First-principles data

With ωB97M-V//ωB97X-D3(BJ), we obtain for the gas-phase dissociative ionization e⁻ + In(SiH3)3 → In(SiH3)2⁺ + SiH3 + 2 e⁻ (remark: not checked against measurements) a thermochemical threshold energy at 0 K of 8.65 eV. With dielectric-dependent r2SCAN hybrid on r2SCAN geometries, we obtain for In substituting for Si at the C-core basal-plane 30° Shockley partial in carborundum (SiC) [P6_3mc, hexagonal] (4H polytype, Burgers vector 1/3⟨1-100⟩, line along ⟨11-20⟩, glide plane (0001), core structure: glide set, with its core atoms paired along the line, one defect per 12.3 Å of line) (remark: the same calculation in r2SCAN missed its lab check in Si) a binding energy to the dislocation (positive if they attract, charge -1) of 0.94 eV. With PBEsol + Boltzmann transport with a constant mean free path, we obtain for MgGa2 [Pbam, orthorhombic] (r2SCAN cell and atomic positions, with b > a > c) (remark: the same calculation in r2SCAN missed its lab check; so anisotropic that a polycrystal's value can lie far from the mean) an ordinary weak-field Hall coefficient at 295 K (negative if electron-like) (field along a) of 1.37 ×10⁻¹⁰ m³/C, an ordinary weak-field Hall coefficient at 295 K (negative if electron-like) (field along b) of -1.21 ×10⁻¹⁰ m³/C, an ordinary weak-field Hall coefficient at 295 K (negative if electron-like) (field along c) of 8.21 ×10⁻¹⁰ m³/C and an ordinary weak-field Hall coefficient at 295 K (negative if electron-like) (averaged over directions) of 2.79 ×10⁻¹⁰ m³/C. With rev-vdW-DF2 on r2SCAN+rVV10 geometries, we obtain for one CH4 molecule in a-SiBCN (8 at.% H, Si28B24N54C8H10 supercell) (bottleneck of a single cell, ring of 7 Si + 2 B + 9 N, center 1.58 Å from nearest unperturbed host atom, min. contact H–H 1.57 Å) (remark: not checked against measurements; the glass is a bond-switching model; for the intact gas, which may also react with the glass) a barrier to permeation (highest point of the easiest path through the glass, relative to the free gas) of 0.88 eV and a barrier to diffusion (highest point of the easiest path through the glass, relative to the lowest site) of 1.27 eV. With HSE06 hybrid DFT, we obtain for yttrium-doped Hf0.5Zr0.5O2, monoclinic P21/c polymorph, 18.8% cation-site substitution, 4.69% of O sites vacant as compensation (cell and ions relaxed to zero stress, single Hf13Zr13Y6O61 SQS cell) (remark: not checked against measurements) a shortest edge of the pseudocubic cell of 5.206 Å, a middle edge of the pseudocubic cell of 5.215 Å and a longest edge of the pseudocubic cell of 5.346 Å. Calculations on a Mo atom (in C5MoO5; bonded to 5 C, and to N of the surface) of the adsorbed product of the step Mo(CO)6 → Mo(CO)5* + CO on β-Si3N4 (0001) with surface densities of 6.0 nm⁻² for NH2 and 6.0 nm⁻² for NH (surface coverage 0.67 nm⁻²) with r2SCAN on r2SCAN+rVV10 geometries (remark: the product may have lower forms) yield a Bader charge of Mo (ground state) of 1.42 e, a Bader charge of Mo (with the core hole, counting its charge) of 1.15 e and an adsorbate's gain of Bader electrons with the core hole (which overstates the charge transfer) of 0.16. With LAK, we obtain for alpha-LuAlB4 (r2SCAN cell and atomic positions, with b > a > c) a ballistic conductance per area (across the (001) plane) of 0.463 ×10¹⁵ S/m², a ballistic conductance per area (across the (100) plane) of 0.260 ×10¹⁵ S/m², a ballistic conductance per area (across the (010) plane) of 0.260 ×10¹⁵ S/m², a ballistic conductance per area (across the (110) plane) of 0.260 ×10¹⁵ S/m², a ballistic conductance per area (across the (101) plane) of 0.421 ×10¹⁵ S/m² and a ballistic conductance per area (across the (011) plane) of 0.449 ×10¹⁵ S/m². Calculations on Zn-site Ta (Ta(Zn)) in zincite (zinc monoxide) (charge +3, atom: Zn with 3 O at 1.90 Å, 5.4 Å from the defect) with HSE06 ΔSCF on r2SCAN geometries (remark: such values missed their lab check, which had only other elements) yield a core-level Zn 2p binding-energy shift (relative to the perfect crystal) of 1.73 eV. Calculations on an O–F defect pair (O(i)–F(i)) in diamond-cubic germanium (at the measured lattice, charge -1, atom: F with 4 Ge at 2.13 to 2.72 Å and 1 O at 2.63 Å, part of the defect) with r2SCAN meta-GGA yield a Bader charge of F (ground state) of -0.82 e. With r2SCAN+rVV10, we obtain for an m-ZrO2 (-111) slab in vacuum (P21/c, 6 cation layers) (bare, doped with 1 La for Zr and 1 interstitial H per 44 Å² cell, dopants in the second cation layer) (remark: not checked against measurements) a solution energy (taking up hexagonal La2O3 and H2O and giving off monoclinic ZrO2) of 0.635 eV per La and a change on doping in the vacuum-level step (face near the dopants minus far face) of 0.61 eV. Calculations on elemental silicon (Si) [Fd-3m, cubic] (shear plane (110), shear direction [001], remaining stresses zero) with r2SCAN meta-GGA yield a strain normal to the plane (at 21% shear strain) of 0.5 %, a strain normal to the plane (at 24.5% shear strain) of 0.7 %, a strain normal to the plane (at 28% shear strain) of 1.2 %, a strain normal to the plane (at 31.5% shear strain) of 2.1 %, a strain normal to the plane (at 33.2% shear strain) of 2.7 % and a strain normal to the plane (at 35% shear strain) of 33.0 %. With scalar-relativistic Hartree-Fock, we obtain for an isolated pair of neutral Se and Br atoms (lowest electronic state found, head-on collision, by centre-of-mass energy) (remark: not checked against measurements) a distance of closest approach (at 1 eV) of 1.910 Å, a distance of closest approach (at 3 eV) of 1.801 Å, a distance of closest approach (at 10 eV) of 1.609 Å, a distance of closest approach (at 30 eV) of 1.382 Å, a distance of closest approach (at 100 eV) of 1.096 Å and a distance of closest approach (at 300 eV) of 0.836 Å. Calculations on the gas-phase reaction NbCl5(NH2Me) → NbCl5 + MeNH2 with PBE0-D3(BJ) yield a Nb-N distance to the leaving ligand in the reactant of 2.347 Å, a total Wiberg-Mayer bond order to the leaving ligand of 0.36, a relaxed force constant of the bond that breaks of 105 N/m, a Bader charge on the leaving ligand in the reactant of 0.13 e and an electronic dissociation energy to unrelaxed fragments of 160 kJ/mol. With rev-vdW-DF2, we obtain for SiBr3Cl_ads → SiBr3_ads + Cl_ads on silicon-terminated Mo3Si(110) (remark: not checked against measurements) a reaction energy (each species adsorbed separately) of -1.42 eV. Calculations on the gas-phase dissociative electron attachment e⁻ + HfCl(OMe) → HfCl⁻ + OCH3 with ωB97M-V//ωB97X-D3(BJ) (remark: not checked against measurements; the spin-orbit correction may lower a closed shell slightly too much) yield a thermochemical threshold energy at 0 K of 4.99 eV. Calculations on Si–O bond cleavage in the silicon oxynitride cluster model Si(NH2)(OH)2-OSiH3 by HF2⁻ in aqueous solution (associative alternative to the lowest reaction path identified, at 1 M etchant with 3 more explicit waters) with ωB97M-V/C-PCM//B3LYP-D4 (remark: this method missed its lab check) yield a Gibbs energy barrier at 25 °C (largest rise from the reactants or any minimum reached first) of 65.8 kJ/mol. Calculations on the O vacancy (V(O)) in zircon-type hafnium(IV) silicate (spin-polarized, total moment 0 μB at charge state -2 and 1 μB at charge state -3) with r2SCAN + one-dimensional multiphonon theory with HSE06 coupling (remark: the spin is unsure; a lower electronic state was found; the repulsion is overstated; such values missed their lab check badly, and real capture can be far faster) yield a direct multiphonon capture cross-section at 300 K (electron capture at charge -2) of 2.8e-24 cm². With DFT-LDA, we obtain for wurtzite AlN with Sc on 27.1% of the cation sites ((0001) film at 0% biaxial strain, one quasi-random Al35Sc13N48 cell) (remark: the same calculation in r2SCAN+rVV10 missed its lab check) an optical permittivity perpendicular to c of 5.20 and an optical permittivity along c of 5.46. Calculations on t-ZrO2:Ga (P42/nmc) with 6.25% Ga on the cation sublattice and 1.56% charge-compensating V_O on the O sublattice (-1% biaxial strain relative to the polar phase's (001) plane, lowest-energy orientation for this phase, one Zr30Ga2O63 SQS cell) with r2SCAN+rVV10 yield a density of 6.083 g/cm³ and an effective polar phonon frequency of 236 cm-1. Calculations on the surface reaction NH3(ads) + Cl(ads) → NH2(ads) + HCl(ads) on Co/Si-terminated CoSi(100) with harmonic transition-state theory on r2SCAN+rVV10//rev-vdW-DF2 (remark: the same calculation in rev-vdW-DF2 missed its lab check on barriers; the energy of spin polarization is rev-vdW-DF2's; the slab's lower magnetic state isn't used) yield a log10 of the backward rate constant in s⁻¹ (300 °C, per site at unit coverages) of 11.2. With LAK, we obtain for Pd7Ga3 [C2/m, monoclinic] (structure optimized with r2SCAN, axes chosen so that a > c > b) a mean Fermi velocity of 6.14 ×10⁵ m/s. Calculations on one CO molecule in porous organosilicate glass (SiCOH) with two methyl groups to three Si (modelled as Si27C18O45H54) (at one cell's lowest site, centred 3.03 Å from the nearest atom of the undisturbed glass, closest contact O to H 2.77 Å) with PBE0-D3(BJ) on r2SCAN+rVV10 geometries (remark: not checked against measurements; the glass is a bond-switching model) yield a solution energy (from the free gas, negative if bound) of -0.30 eV. With scalar-relativistic r2SCAN, we obtain for a two-atom system of uncharged Cs and Hg in free space (lowest-energy electronic state found) a highest occupied orbital energy (0.9 Å apart) of -2.37 eV, a highest occupied orbital energy (1 Å apart) of -2.07 eV, a highest occupied orbital energy (1.1 Å apart) of -2.24 eV, a highest occupied orbital energy (1.2 Å apart) of -2.37 eV, a highest occupied orbital energy (1.3 Å apart) of -2.44 eV and a highest occupied orbital energy (1.4 Å apart) of -2.47 eV. With DFT (PBEsol), we obtain for wurtzite Al0.75Sc0.25N alloyed with Gd at 8.33% of the cation sites (zero pressure, single Al32Sc12Gd4N48 SQS realization, uniform (no nucleation or domain walls) switching through the layered hexagonal structure) (remark: the same calculation in r2SCAN+rVV10 missed its lab check; real films switch at far lower fields) an intrinsic coercive field from the path's steepest slope (forward) of 13.9 MV/cm and an intrinsic coercive field from the path's steepest slope (backward) of 13.0 MV/cm. With r2SCAN with HSE06 band edges, we obtain for Zr-site Na (Na(Zr)) in ordered Hf0.5Zr0.5O2 [P-1, triclinic] (chemically ordered alloy, elemental reservoirs (Δμi = 0 for all species)) (remark: an unsure finite-size correction; not checked against measurements) a formation energy with Fermi level in mid gap of 7.72 eV and a most stable charge with Fermi level in mid gap of -3 e. Calculations on the aqueous equilibrium [MoO2(OH)2(H2O)] + C2H4O3 ⇌ [MoO2(C2H3O3)(OH)(H2O)] + H2O (ligand, in any protonation state: glycolate) with PBE0-D3(BJ)/SMD//B3LYP-D4 with 12 explicit outer waters (remark: not checked against measurements, and ωB97M-V/SMD's mean absolute error on binding constants is 1.8 log units) yield a log10 of the equilibrium constant at 25 °C of 5.9. With r2SCAN+rVV10//rev-vdW-DF2, we obtain for the reaction Ni(tmeda)Cl2* + SiH3* → Ni(tmeda)Cl* + SiH3Cl* on Si-terminated NiSi2(111) (tmeda: tetramethylethylenediamine) (remark: the same calculation in rev-vdW-DF2 missed its lab check; the path may rise further; only an estimate, as no saddle converged; further bonds break past the saddle) an activation barrier from the separately adsorbed reactants of 1.12 eV. Calculations on Gd–Ga co-doped polar o-phase Hf0.5Zr0.5O2 (Pca2_1) with Gd on 3.12% and Ga on 3.12% of cation sites, compensated by vacancies on 1.56% of O sites (zero stress, single Hf15Zr15GdGaO63 SQS cell, homogeneous polarization switching with polar and spacer layers interchanged) with r2SCAN+rVV10 (remark: not checked against measurements) yield a switching barrier of 41.4 meV per formula unit, an energy of the reversed state relative to the start, with the dopants left in place of 12.2 meV per formula unit and a spontaneous polarization (half the charge switched along c) of 48.1 μC/cm². Calculations on gaseous RhO(OH)⁺ (doublet, cation of: hydroxooxorhodium) with ωB97X-D3(BJ) yield a harmonic wavenumber (mode 1 of 6 in ascending order) of 163 cm-1, a harmonic wavenumber (mode 2 of 6 in ascending order) of 457 cm-1, a harmonic wavenumber (mode 3 of 6 in ascending order) of 751 cm-1, a harmonic wavenumber (mode 4 of 6 in ascending order) of 774 cm-1, a harmonic wavenumber (mode 5 of 6 in ascending order) of 1023 cm-1 and a harmonic wavenumber (mode 6 of 6 in ascending order) of 3744 cm-1. Calculations on the reaction cyclo[CCCHCHCHCH]* → cyclo[CCCCHCHCH]* + H* on Ir(211) with harmonic transition-state theory on optB88-vdW//rev-vdW-DF2 (remark: the same calculation in rev-vdW-DF2 missed its lab check on barriers) yield a log10 of the forward rate constant in s⁻¹ (200 °C) of 3.4, a log10 of the forward rate constant in s⁻¹ (300 °C) of 5.2, a log10 of the forward rate constant in s⁻¹ (400 °C) of 6.4 and a log10 of the backward rate constant in s⁻¹ (300 °C, per site at unit coverages) of 2.4. Calculations on an O atom (neighbours Ga at 1.89 Å (which has 4 O), Ga at 1.89 Å (4 O), Ga at 1.94 Å (3 O); 3.2 Å from the defect) at an O vacancy holding one H (charge 0; as H on metal; the missing O was bonded to 1 In and 2 Ga; nearest metals Ga at 1.8 Å, Ga at 2.0 Å, In at 2.1 Å, Ga at 3.6 Å and Ga at 3.6 Å) in amorphous indium-gallium oxide (1:5 In:Ga) with HSE06 on r2SCAN geometries (remark: a learned potential made the glass; it may ionize in a larger cell; this form is never the stable one in HSE06) yield a net s spin on the atom (in its PAW sphere) of 0.011 electrons and a net p spin on the atom (in its PAW sphere) of 0.036 electrons. With rev-vdW-DF2, we obtain for surface decomposition of AlClI3* to AlI3* + Cl* on the Al termination of θ-CuAl2(001) (remark: this method missed its lab check; an adsorbate has partly split; no saddle was found on the path; the top lies below the separated reactants or products) an energy of the proposed path's top above the adsorbed reactant of -0.05 eV.